Task: estimate the GGA-PBEsol result for a neutral Ge-on-Si antisite (site 5 of 5) in SiGe (space group Imm2) (30-atom cell).
Answer: mean radial displacement of the defect's first coordination shell (positive outward) 0.039 Å and greatest distance moved by any host atom 0.039 Å

Q: What does GGA-PBE give for a neutral Ta vacancy in TaTi3Si2Ge2 (space group Pmmm) (32-atom cell)?
A: The mean radial displacement of the defect's first coordination shell (positive outward) is -0.030 Å and the greatest distance moved by any host atom is 0.142 Å.

Task: estimate the GGA-PBE result for a neutral Cd vacancy (site 2 of 5) in Cd5HgS3Te3 (space group Pm) (24-atom cell).
Answer: mean radial displacement of the defect's first coordination shell (positive outward) -0.323 Å and greatest distance moved by any host atom 1.235 Å

Q: What does r²SCAN give for neutral potassium on the indium site (K_In) in InKTe2 (space group I4/mcm) (32 atoms per supercell)?
A: The mean radial displacement of the defect's first coordination shell (positive outward) is 0.452 Å and the greatest distance moved by any host atom is 0.487 Å.

Q: What does GGA-PBEsol give for a neutral silicon-site vacancy (V_Si) (site 3 of 3) in GeSi5 (space group C2/m) (36 atoms per supercell)?
A: The mean radial displacement of the defect's first coordination shell (positive outward) is -0.252 Å and the greatest distance moved by any host atom is 0.447 Å.

Q: What does GGA-PBEsol give for neutral selenium on the lead site (Se_Pb) (next to 4 Se and 2 Te) in Pb2Se3Sn4Te3 (space group P2/m) (24 atoms per supercell)?
A: The mean radial displacement of the defect's first coordination shell (positive outward) is -0.008 Å and the greatest distance moved by any host atom is 0.346 Å.

Task: estimate the GGA-PBE result for neutral magnesium on the zinc site (Mg_Zn) (site 4 of 4) in Mg3O7Zn4 (space group R3m) (42 atoms per supercell).
Answer: mean radial displacement of the defect's first coordination shell (positive outward) -0.019 Å and greatest distance moved by any host atom 0.025 Å

Q: What does GGA-PBE give for a neutral C vacancy in rock-salt TaC (space group Fm-3m) (32-atom cell)?
A: The mean radial displacement of the defect's first coordination shell (positive outward) is 0.040 Å and the greatest distance moved by any host atom is 0.040 Å.

Task: estimate the GGA-PBEsol result for a neutral aluminum-site vacancy (V_Al) (next to 6 Al, 2 Ni and 5 Pt) in Al4NiPt3 (space group R3) (-0.5% biaxial strain in the (0001) plane (cubic {111}), 32-atom supercell).
Answer: mean radial displacement of the defect's first coordination shell (positive outward) -0.024 Å and greatest distance moved by any host atom 0.063 Å

Task: estimate the GGA-PBE result for a neutral Hf-on-Sn antisite in HfTiSn2S8 (space group C2/m) (24-atom cell).
Answer: mean radial displacement of the defect's first coordination shell (positive outward) -0.033 Å and greatest distance moved by any host atom 0.131 Å

Task: estimate the GGA-PBE result for a neutral antimony-site vacancy (V_Sb) in As4Sb (space group C2/m) (30 atoms per supercell).
Answer: mean radial displacement of the defect's first coordination shell (positive outward) -0.134 Å and greatest distance moved by any host atom 0.377 Å

Q: What does GGA-PBE give for a neutral Se vacancy (site 2 of 3) in Mg4TeSe3 (space group R3m) (under -3% of biaxial strain in the (0001) plane (on the ordered crystal's own axes), 32-atom cell)?
A: The mean radial displacement of the defect's first coordination shell (positive outward) is -0.229 Å and the greatest distance moved by any host atom is 0.331 Å.

Q: What does GGA-PBEsol give for a neutral tantalum-site vacancy (V_Ta) (site 2 of 3) in NO2SrTa (space group C2/m) (40 atoms per supercell)?
A: The mean radial displacement of the defect's first coordination shell (positive outward) is 0.130 Å and the greatest distance moved by any host atom is 0.284 Å.

Q: What does GGA-PBE give for a neutral Ca vacancy in Ca2NF (space group R-3m) (28-atom cell)?
A: The mean radial displacement of the defect's first coordination shell (positive outward) is 0.225 Å and the greatest distance moved by any host atom is 0.302 Å.

Q: What does r²SCAN give for a neutral titanium-site vacancy (V_Ti) (site 1 of 2) in BaO9Sr2Ti3 (space group P4/mmm) (30 atoms per supercell) (remark: doubtful: the cell's symmetry or starting geometry may have kept it from a lower structure)?
A: The mean radial displacement of the defect's first coordination shell (positive outward) is 0.072 Å and the greatest distance moved by any host atom is 0.099 Å.

Task: estimate the r²SCAN result for a neutral gallium-site vacancy (V_Ga) (site 1 of 2) in GaN2Sc (space group Imma) (32 atoms per supercell).
Answer: mean radial displacement of the defect's first coordination shell (positive outward) 0.105 Å and greatest distance moved by any host atom 0.258 Å